## monoclinic lead mercury zinc selenide PbHg₂ZnSe₄ (space group Pm)
PBEsol+D3(BJ) results
remark: doubtful: it includes the strain energy of another functional's geometry
formation energy per atom: -0.21 eV atom⁻¹

## Sr2LaRu3O9 (space group P-3m1)
r2SCAN+rVV10 results
remark: doubtful: it includes the strain energy of another functional's geometry
formation energy per atom: -2.19 eV atom⁻¹

## monoclinic Zn₂Mg₂CdSTe₄ (space group Cm)
DFT-LDA results
remark: doubtful: it includes the strain energy of another functional's geometry
formation energy per atom: -0.62 eV atom⁻¹

## tetragonal Ti-Co-Ag compound TiCo₄Ag₃ (space group I4/mmm)
PET-OMat-S (machine-learned potential) results
formation energy per atom: 0.26 eV atom⁻¹

## tetragonal W-Pt-Cu compound WPt₂Cu (space group P4/mmm)
SG4 results
formation energy per atom: -0.27 eV atom⁻¹

## tetragonal W-Nb-Al compound WNb₂Al (space group P4/mmm)
r²SCAN results
formation energy per atom: -0.15 eV atom⁻¹

## tetragonal Sc-Ru-Ag compound Sc₂RuAg₂ (space group I4/mmm)
GGA-PBEsol results
formation energy per atom: -0.44 eV atom⁻¹

## Au3Ni2In (space group P-6m2)
GGA-PBEsol results
formation energy per atom: 0.11 eV atom⁻¹

## triclinic Ag₂BrICl₂ (space group P1)
HSE06+D3(BJ) results
remark: doubtful: it includes the strain energy of another functional's geometry
formation energy per atom: -0.37 eV atom⁻¹

## cubic Zr-Pt-Zn compound Zr₆PtZn (space group Pm3̄)
HSE results
formation energy per atom: -0.35 eV atom⁻¹

## monoclinic calcium manganese arsenide CaMn₂As₂ (space group P2₁/m)
HSE results
remark: doubtful: it relaxed to a cell whose proportions differ from the given one's by over 8%
formation energy per atom: -0.76 eV atom⁻¹

## CsRb2Au3Br6 (space group C2/m)
r²SCAN results
formation energy per atom: -1.13 eV atom⁻¹

## hexagonal hafnium nitride Hf₃N (space group P6₃22)
HSE results
formation energy per atom: -1.01 eV atom⁻¹

## YAgP (space group P-6m2)
optPBE-vdW results
formation energy per atom: -0.74 eV atom⁻¹

## trigonal lutetium zirconium nitride Lu₂ZrN₃ (space group P3̄m1)
BLYP results
formation energy per atom: -1.78 eV atom⁻¹

## triclinic H₂InI₂Br₃ (space group P1)
r2SCAN+D4 results
formation energy per atom: -0.64 eV atom⁻¹